{"formula": "Ca2Ta2O7", "sg": "C2/m", "case": "O vacancy, site 4i at 0.43 0 0.71", "xc": "r2SCAN with HSE06 band edges", "E(-/2-) - E_VBM [eV]": 6.07, "E_CBM - E(-/2-) [eV]": 0.18}
{"formula": "hexagonal IrAl3(0001)", "sg": "P6_3/mmc", "case": "Al termination above IrAl", "xc": "r2SCAN", "work function [eV]": 3.71}
{"formula": "monoclinic CaGe4O9", "sg": "C2", "case": "vacancy on the germanium sublattice, 4c site at fractional coordinates (0.22, 0.29, 0.32), growth optimized for forming this defect", "xc": "r2SCAN with HSE06 band edges", "remark": "further charges may be stable", "defect formation energy of the -3 charge state for EF at the valence band edge [eV]": 14.98, "defect formation energy of the -4 charge state for EF at the valence band edge [eV]": 18.18}
{"formula": "monoclinic Li4Ca2MgSi2N6", "sg": "C2/m", "case": "substitutional copper on the magnesium site, defect formation energy minimized over growth conditions", "xc": "r2SCAN with HSE06 band edges", "formation energy with the Fermi level at midgap [eV]": 1.74}
{"formula": "orthorhombic discandium trisulfide", "sg": "Fddd", "case": "native scandium interstitial, defect formation energy minimized over growth conditions", "xc": "r2SCAN with HSE06 band edges", "remark": "further charges may be stable", "defect formation energy of the +3 charge state for EF at the valence band edge [eV]": -4.99, "defect formation energy of the +2 charge state for EF at the valence band edge [eV]": -3.14}
{"formula": "hexagonal lanthanum indium oxide(21-30)", "sg": "P6_3cm", "case": "In0.5O (out of LaInO3) termination above a half-occupied layer of O, LaIn0.5O (out of LaInO), a half-occupied layer of O and LaInO3, from the bulk band edges", "xc": "HSE06", "ionization potential [eV]": 6.36}
{"formula": "wurtzite zinc monoxide", "case": "complex formed by a vacancy on the zinc sublattice and substitutional sodium on the zinc site", "xc": "r2SCAN", "remark": "a level of Na_Zn may be missing", "pairing energy (positive = bound) for (Na_Zn-V_Zn)²⁻ from Na_Zn⁻ + V_Zn⁻ [eV]": -0.40, "pairing energy (positive = bound) for (Na_Zn-V_Zn)³⁻ from Na_Zn⁻ + V_Zn²⁻ [eV]": -0.77}
{"formula": "MoSeS", "sg": "P-3m1", "case": "S on Mo's site, in the growth that favours it most", "xc": "r2SCAN+rVV10 with HSE06 band edges", "remark": "further charges may be stable", "defect formation energy of the +2 charge state for EF at the valence band edge [eV]": 4.24, "defect formation energy of the +1 charge state for EF at the valence band edge [eV]": 3.94, "defect formation energy of the 0 charge state for EF at the valence band edge [eV]": 3.70, "defect formation energy of the -1 charge state for EF at the valence band edge [eV]": 4.38, "defect formation energy of the -2 charge state for EF at the valence band edge [eV]": 5.58}
{"formula": "orthorhombic BaPbSi2O6(010)", "sg": "Cmcm", "case": "Ba termination above 4 O", "xc": "r2SCAN", "outward displacement of the outermost Ba atoms relative to the slab centre [Å]": -0.47}
{"formula": "olivine-type Mg2GeSe4", "case": "vacancy on the selenium sublattice, on the 8d position, fractional coordinates 0.17, 0.52, 0.25", "xc": "r2SCAN with HSE06 band edges", "remark": "further charges may be stable", "number of unpaired spins in charge state +2": 0.00, "number of unpaired spins in charge state +1": 1, "number of unpaired spins in charge state 0": 0.00}
{"formula": "orthorhombic perovskite yttrium orthoscandate", "case": "scandium on the yttrium site", "xc": "r2SCAN with HSE06 band edges", "remark": "further charges may be stable", "zero-phonon line for hole capture in charge state -1 [eV]": 5.43, "lattice reorganization energy λ (h⁺ capture, initial q = -1) [eV]": 1.06, "mean energy of the phonons coupled to hole capture by a centre of charge -1 [meV]": 57, "classical hole capture barrier (q = -1) [eV]": 4.52, "emission peak energy for radiative hole capture in charge state -1 [eV]": 4.37, "emission linewidth at 300 K for hole capture by the -1 charge state [eV]": 0.65}
{"formula": "Mg2CdSeS2", "sg": "Cmc21", "case": "Se vacancy", "xc": "r2SCAN+rVV10 with HSE06 band edges", "emission linewidth at 300 K for hole capture by the +1 charge state [eV]": 0.62}
{"formula": "tetragonal MgIr4ZnGa2(001)", "sg": "P4/mmm", "case": "2 Ir termination above ZnGa", "xc": "r2SCAN", "work function [eV]": 4.80}
{"formula": "hexagonal Bi3(TeO6)(BO3)", "sg": "P6_3", "case": "(10-10) facet, a half-occupied layer of O termination above a half-occupied layer of O and O, from the bulk band edges", "xc": "HSE06", "ionization potential [eV]": 6.56}
{"formula": "tetragonal ZrIn(100)", "sg": "P4/mmm", "case": "Zr termination above In", "xc": "r2SCAN", "work function [eV]": 3.11}
{"formula": "tetragonal Ba3TiS5", "sg": "I4/mcm", "case": "native barium interstitial", "xc": "r2SCAN+rVV10 with HSE06 band edges", "remark": "further charges may be stable", "emission linewidth at 300 K for hole capture by the +1 charge state [eV]": 0.38}